Computed values

Within HSE06 ΔSCF on r2SCAN+rVV10 geometries, a surface Zn atom (bonded to 3 O, and to O of the adsorbate; 1.8 Å below the adsorbate-free surface's top heavy atom) beside intact adsorbed Mo(CO)6 on clean surface of InGaZnO4 in the amorphous phase (coverage = 0.86/nm2) (remark: its lab check passed, but had no case like this; one small patch, and a learned potential made the glass) is found to have a XPS chemical shift of Zn 2p3/2 from the substrate component of 0.64 eV.
A Zn atom (bonded to 2 C) of gaseous diisopropylzinc (Zn(iPr)2) (in the isolated-molecule limit) was studied in RPBE ΔSCF on r2SCAN+rVV10 geometries (remark: its lab check passed, but lacked some of these elements), where its core-level Zn 2p3/2 binding-energy shift (relative to Zn bonded to 2 C in gaseous ZnMe2) equals -0.46 eV.
Within PBEsol ΔSCF on r2SCAN+rVV10 geometries, a surface Zn atom (bonded to 3 F and O, and to Cl of the adsorbate; 1.4 Å below the adsorbate-free surface's top heavy atom; Zn-F 1.93 to 2.13 Å, Zn-O 2.05 Å, Zn-adsorbate Cl 2.30 Å) beside reacted HfCl4 (split into Cl3Hf (on F, O and Zn) and Cl (on Zn)) on fluorinated wurtzite ZnO(10-10), with 11.9 F per nm² (coverage 0.75 per nm²) (remark: its lab check passed, but had no case like this; the surface is metastable, as it has a lower form; other products may be lower) is found to have a XPS chemical shift of Zn 2p3/2 from the substrate component of 0.96 eV.
A Zn atom (in C2H5Zn; bonded to C, and to 3 Rh of the surface) of reacted ZnEt2 (split into C2H5Zn (on Rh) and C2H5 (on Rh)) on bare Rh(111) slab (coverage = 1.01/nm2) was studied in PBEsol ΔSCF on r2SCAN+rVV10 geometries (remark: not checked against measurements; other products may be lower), where its core-level Zn 2p3/2 binding-energy shift (relative to Zn bonded to 2 C in gaseous ZnEt2, after adding the adsorbate-free surface's work function) equals -2.33 eV.
Within HSE06 ΔSCF on r2SCAN+rVV10 geometries, a Zn atom (in C2H5Zn; bonded to C, and to 3 O of the surface) of reacted ZnEt2 (split into C2H5Zn (on O) and C2H5 (on Al)) on amorphous Al2O3 surface with OH at an areal density of 7.2 nm⁻² (coverage = 0.45/nm2) (remark: not checked against measurements; one small patch, and a learned potential made the glass; the surface is metastable, as it has a lower form; other products may be lower) is found to have a core-level Zn 2p3/2 binding-energy shift (relative to Zn bonded to 2 C in gaseous ZnEt2) of -1.55 eV.
A Zn atom (in C2H5Zn; bonded to C, and to 2 Si and 2 Ni of the surface) of reacted ZnEt2 (split into C2H5Zn (on Ni and Si) and C2H5 (on Si)) on pristine (010) facet of Pnma NiSi (smallest lattice constant b) (coverage = 0.44/nm2) was studied in r2SCAN ΔSCF on r2SCAN+rVV10 geometries (remark: not checked against measurements; the thin slab distorts; the surface is metastable, as it has a lower form; other products may be lower), where its core-level Zn 2p3/2 binding-energy shift (relative to Zn bonded to 2 C in gaseous ZnEt2, after adding the adsorbate-free surface's work function) equals -2.47 eV, its initial-state part of the Zn 2p3/2 shift (relative to Zn bonded to 2 C in gaseous ZnEt2, after adding the adsorbate-free surface's work function) equals 0.92 eV and its final-state (screening) part of the Zn 2p3/2 shift (relative to Zn bonded to 2 C in gaseous ZnEt2, after adding the adsorbate-free surface's work function) equals -3.39 eV.
Within RPBE ΔSCF on r2SCAN+rVV10 geometries, a Zn atom (bonded to 4 Mo of the surface) of the adsorbed product of the step ZnEt* → Zn* + Et* (earlier: ZnEt2 dissociates at its bond to Et) on bare Mo(110) slab (coverage = 0.89/nm2) (remark: not checked against measurements; the product may have lower forms) is found to have a core-level Zn 2p3/2 binding-energy shift (relative to Zn bonded to 2 C in gaseous ZnEt2, after adding the adsorbate-free surface's work function) of -2.70 eV.
Within PBEsol ΔSCF on r2SCAN+rVV10 geometries, a Zn atom (bonded to 2 C, and to 2 Ru of the surface) of intact adsorbed ZnMe2 on clean (110)-oriented RuAl surface (coverage = 1.00/nm2) (remark: not checked against measurements; at best metastable, as a reacted form is lower) is found to have a core-level Zn 2p3/2 binding-energy shift (relative to Zn bonded to 2 C in gaseous ZnMe2, after adding the adsorbate-free surface's work function) of -2.56 eV.
Within PBEsol ΔSCF on r2SCAN+rVV10 geometries, a Zn atom (in C2H5Zn; bonded to C, and to 3 Al of the surface) of reacted ZnEt2 (split into C2H5Zn (on Al) and C2H5 (on Al)) on bare Al(111) slab (coverage = 0.91/nm2) (remark: not checked against measurements; other products may be lower) is found to have a core-level Zn 2p3/2 binding-energy shift (relative to Zn bonded to 2 C in gaseous ZnEt2, after adding the adsorbate-free surface's work function) of -2.85 eV.